Calculated properties

Task: estimate the RPBE + transition-state theory with r2SCAN vibrations result for the Si vacancy on Ni-terminated δ-Ni2Si(100) (ideal surface with the energetically preferred termination) (remark: the same calculation in r2SCAN missed its lab check on pure metals' adatoms; its lowest form is Ni vacancy plus Ni on Si's site; a lower path may exist).
Answer: log10 of the defect's own diffusion coefficient in cm²/s at 300 °C (across [010]) -19.4, log10 of the surface mass-transport diffusivity δD in cm³/s at 100 °C (across [010], stoichiometric crystal) -56.3, log10 of the surface mass-transport diffusivity δD in cm³/s at 300 °C (across [010], stoichiometric crystal) -39.3 and log10 of the surface mass-transport diffusivity δD in cm³/s at 400 °C (across [010], stoichiometric crystal) -34.6

Task: estimate the PBEsol + transition-state theory with r2SCAN vibrations result for the point defect v_{Cu} in Cu-Al compound Cu3Al (Pmmn, No. 59) (a < b setting) (remark: the same calculation in r2SCAN missed its lab check on diffusion in compounds).
Answer: log10 of the defect's own diffusion coefficient in cm²/s at 300 °C (along c) -9.9

Task: estimate the r2SCAN + transition-state theory with r2SCAN vibrations result for the point defect v_{Al} in Al (Fm-3m, No. 225) (remark: this method missed its lab check on diffusion in compounds, but not in pure metals).
Answer: log10 of the defect's own diffusion coefficient in cm²/s at 300 °C -8.2

Q: What does r2SCAN + transition-state theory with r2SCAN vibrations give for the Cu adatom on Al-terminated θ-CuAl2(110) (most stable of the surface-atom displacements tried in the original surface cell) (remark: this method missed its lab check on pure metals' adatoms)?
A: The log10 of the defect's own diffusion coefficient in cm²/s at 300 °C (across [1-11]) is -8.6, the log10 of the surface mass-transport diffusivity δD in cm³/s at 100 °C (across [1-11], stoichiometric crystal) is -27.1, the log10 of the surface mass-transport diffusivity δD in cm³/s at 300 °C (across [1-11], stoichiometric crystal) is -21.3 and the log10 of the surface mass-transport diffusivity δD in cm³/s at 400 °C (across [1-11], stoichiometric crystal) is -19.7.

Q: What does RPBE + transition-state theory with r2SCAN vibrations give for the Al adatom on the La-terminated C15 Al2La(331) surface (ideal surface with the energetically preferred termination) (remark: the same calculation in r2SCAN missed its lab check on pure metals' adatoms; a lower path may exist; this ideal face wouldn't be stable in equilibrium)?
A: The log10 of the defect's own diffusion coefficient in cm²/s at 300 °C (across [-110]) is -16.5.

Q: What does PBEsol + transition-state theory with r2SCAN vibrations give for the point defect Zr_{i} in zirconium silicide ZrSi2 (Cmcm, No. 63) (remark: the same calculation in r2SCAN missed its lab check on diffusion in compounds; a lower path may exist)?
A: The log10 of the defect's own diffusion coefficient in cm²/s at 300 °C (along c) is -7.2.

Task: estimate the r2SCAN + transition-state theory with r2SCAN vibrations result for the Al adatom on Al-terminated D019 Al3Y(10-11) (ideal surface with the energetically preferred termination) (remark: this method missed its lab check on pure metals' adatoms; this ideal face wouldn't be stable in equilibrium).
Answer: log10 of the defect's own diffusion coefficient in cm²/s at 300 °C (along [010]) -9.6

Task: estimate the r2SCAN + transition-state theory with r2SCAN vibrations result for the Ni adatom on Al-terminated D513 Ni2Al3(10-10) (ideal surface with the energetically preferred termination) (remark: this method missed its lab check on pure metals' adatoms; a lower form of the defect may exist; uses lower magnetic states in which it wasn't relaxed).
Answer: log10 of the defect's own diffusion coefficient in cm²/s at 300 °C (along [010]) -11.8, log10 of the surface mass-transport diffusivity δD in cm³/s at 100 °C (along [010], stoichiometric crystal) -39.9, log10 of the surface mass-transport diffusivity δD in cm³/s at 300 °C (along [010], stoichiometric crystal) -29.0 and log10 of the surface mass-transport diffusivity δD in cm³/s at 400 °C (along [010], stoichiometric crystal) -26.0

Q: What does PBEsol + transition-state theory with r2SCAN vibrations give for the Al vacancy on Al/Mo-terminated A15 Mo3Al(100) (ideal cut, lowest-energy termination) (remark: the same calculation in r2SCAN missed its lab check on pure metals' adatoms; a lower path may exist; this ideal face wouldn't be stable in equilibrium)?
A: The log10 of the defect's own diffusion coefficient in cm²/s at 300 °C (along the slower of two perpendicular surface axes) is -32.2, the log10 of the surface mass-transport diffusivity δD in cm³/s at 100 °C (along the slower of two perpendicular surface axes, stoichiometric crystal) is -89.3, the log10 of the surface mass-transport diffusivity δD in cm³/s at 300 °C (along the slower of two perpendicular surface axes, stoichiometric crystal) is -60.7 and the log10 of the surface mass-transport diffusivity δD in cm³/s at 400 °C (along the slower of two perpendicular surface axes, stoichiometric crystal) is -52.8.

Q: What does PBEsol + transition-state theory with r2SCAN vibrations give for the Ta adatom on Ta2Si(110) (CuAl2-type, Si/Ta-terminated) (ideal surface with the energetically preferred termination) (remark: the same calculation in r2SCAN missed its lab check on pure metals' adatoms; its lowest form is Ta on Si's site plus Si adatom; this ideal face wouldn't be stable in equilibrium)?
A: The log10 of the defect's own diffusion coefficient in cm²/s at 300 °C (along [001]) is -21.3, the log10 of the surface mass-transport diffusivity δD in cm³/s at 100 °C (along [001], stoichiometric crystal) is -57.3, the log10 of the surface mass-transport diffusivity δD in cm³/s at 300 °C (along [001], stoichiometric crystal) is -40.7 and the log10 of the surface mass-transport diffusivity δD in cm³/s at 400 °C (along [001], stoichiometric crystal) is -36.0.

Task: estimate the PBEsol + transition-state theory with r2SCAN vibrations result for the AuAl(10-1) surface Au vacancy (P21/m, Al/Au-terminated) (ideally cleaved surface, lowest-energy termination, cell angle β = 92°) (remark: the same calculation in r2SCAN missed its lab check on pure metals' adatoms; a lower path may exist; this ideal face wouldn't be stable in equilibrium).
Answer: log10 of the defect's own diffusion coefficient in cm²/s at 300 °C (along [010]) -6.1, log10 of the surface mass-transport diffusivity δD in cm³/s at 100 °C (along [010], stoichiometric crystal) -24.9, log10 of the surface mass-transport diffusivity δD in cm³/s at 300 °C (along [010], stoichiometric crystal) -19.9 and log10 of the surface mass-transport diffusivity δD in cm³/s at 400 °C (along [010], stoichiometric crystal) -18.5

Task: estimate the r2SCAN + transition-state theory with r2SCAN vibrations result for the point defect v_{Rh} in Rh (Fm-3m, No. 225) (remark: this method missed its lab check on diffusion in compounds, but not in pure metals).
Answer: log10 of the defect's own diffusion coefficient in cm²/s at 300 °C -17.4

Q: What does RPBE + transition-state theory with r2SCAN vibrations give for the silicon vacancy defect on the (10-10) surface (Si termination) of C40-structured TaSi2 (most stable of the surface-atom displacements tried in the original surface cell) (remark: the same calculation in r2SCAN missed its lab check on pure metals' adatoms; a lower form of the defect may exist; this form of the face wouldn't be stable in equilibrium)?
A: The log10 of the defect's own diffusion coefficient in cm²/s at 300 °C (along [010]) is -10.6, the log10 of the surface mass-transport diffusivity δD in cm³/s at 100 °C (along [010], stoichiometric crystal) is -27.3, the log10 of the surface mass-transport diffusivity δD in cm³/s at 300 °C (along [010], stoichiometric crystal) is -21.1 and the log10 of the surface mass-transport diffusivity δD in cm³/s at 400 °C (along [010], stoichiometric crystal) is -19.4.

Task: estimate the r2SCAN + transition-state theory with r2SCAN vibrations result for the point defect Rh_{i} in rhodium silicide RhSi (Pnma, No. 62) (remark: this method missed its lab check on diffusion in compounds; a lower path may exist).
Answer: log10 of the defect's own diffusion coefficient in cm²/s at 300 °C (along a) -18.0

Q: What does PBEsol + transition-state theory with r2SCAN vibrations give for the point defect Al_{i} in Cu-Al compound CuAl (C2/m, No. 12) (cell_angle_beta 125) (remark: the same calculation in r2SCAN missed its lab check on diffusion in compounds; its lowest form is Al on Cu's site plus Cu interstitial)?
A: The log10 of the defect's own diffusion coefficient in cm²/s at 300 °C (along c) is -10.7.

Q: What does RPBE + transition-state theory with r2SCAN vibrations give for V_Ti–V_Si complex in titanium silicide TiSi2 (Fddd, No. 70) (axes labelled so that c > b > a) (remark: the same calculation in r2SCAN missed its lab check on diffusion in compounds; a lower path may exist)?
A: The log10 of the defect's own diffusion coefficient in cm²/s at 300 °C (along a) is -15.2.

Q: What does r2SCAN + transition-state theory with r2SCAN vibrations give for the point defect Ca_{i} in calcium silicide CaSi (Cmcm, No. 63) (remark: this method missed its lab check on diffusion in compounds; a lower path may exist; uses lower magnetic states in which it wasn't relaxed)?
A: The log10 of the defect's own diffusion coefficient in cm²/s at 300 °C (along b) is -13.3.

Task: estimate the PBEsol + transition-state theory with r2SCAN vibrations result for Al vacancy in Al6Re (Cmcm) (remark: the same calculation in r2SCAN missed its lab check on diffusion in compounds).
Answer: log10 of the defect's own diffusion coefficient in cm²/s at 300 °C (along c) -5.5

Q: What does r2SCAN + transition-state theory with r2SCAN vibrations give for the point defect v_{Al} in Re-Al compound Re2Al (I4/mmm, No. 139) (remark: this method missed its lab check on diffusion in compounds)?
A: The log10 of the defect's own diffusion coefficient in cm²/s at 300 °C (in the basal plane) is -30.2.

Q: What does RPBE + transition-state theory with r2SCAN vibrations give for the point defect v_{Ir} in Ir-Al compound IrAl (Pm-3m, No. 221) (remark: the same calculation in r2SCAN missed its lab check on diffusion in compounds)?
A: The log10 of the defect's own diffusion coefficient in cm²/s at 300 °C is -37.4.

Task: estimate the RPBE + transition-state theory with r2SCAN vibrations result for the point defect v_{Si} in palladium silicide Pd2Si (P-62m, No. 189) (remark: the same calculation in r2SCAN missed its lab check on diffusion in compounds; the barrier is too low for transition-state theory; the vibrations may not be converged with the k-points; the crystal distorts easily, so it may depend on the cell; may be far off, as the crystal is nearly unstable).
Answer: log10 of the defect's own diffusion coefficient in cm²/s at 300 °C (along c) -3.2

Task: estimate the r2SCAN + transition-state theory with r2SCAN vibrations result for V_Al–V_Zr complex in Al-Zr compound Al3Zr (I4/mmm, No. 139) (Al3Zr-type structure) (remark: this method missed its lab check on diffusion in compounds; a lower path may exist).
Answer: log10 of the defect's own diffusion coefficient in cm²/s at 300 °C (along c) -25.8

Task: estimate the RPBE + transition-state theory with r2SCAN vibrations result for a vacant Al site on the (112) surface of tetragonal D0_22 Al3Hf with Al termination (most stable of the surface-atom displacements tried in the original surface cell) (remark: the same calculation in r2SCAN missed its lab check on pure metals' adatoms; its lowest form is Hf vacancy plus Hf on Al's site).
Answer: log10 of the defect's own diffusion coefficient in cm²/s at 300 °C (along [11-1]) -16.0, log10 of the surface mass-transport diffusivity δD in cm³/s at 100 °C (along [11-1], stoichiometric crystal) -43.1, log10 of the surface mass-transport diffusivity δD in cm³/s at 300 °C (along [11-1], stoichiometric crystal) -30.8 and log10 of the surface mass-transport diffusivity δD in cm³/s at 400 °C (along [11-1], stoichiometric crystal) -27.4

Task: estimate the PBEsol + transition-state theory with r2SCAN vibrations result for substitutional Y on the Al sublattice paired with a single Al vacancy in Al-Y compound Al2Y (Fd-3m, No. 227) (remark: the same calculation in r2SCAN missed its lab check on diffusion in compounds).
Answer: log10 of the defect's own diffusion coefficient in cm²/s at 300 °C -15.1